Simulation summary

formula & symmetry & functional & remark & density of states within about 0.2 eV of the Fermi energy [states/eV per atom] & elastic modulus C11 [GPa] & elastic modulus C12 [GPa] & elastic modulus C13 [GPa] & elastic modulus C33 [GPa] & elastic modulus C44 [GPa] \\
\hline
Tl₂CrF₆ & P3̄m1 & DFT-r2SCAN & doubtful: the run may have ended in a false, metastable or unconverged electronic or spin state & 0.519 & 33.83 & 56.78 & 24.81 & 43.97 & 0.69 \\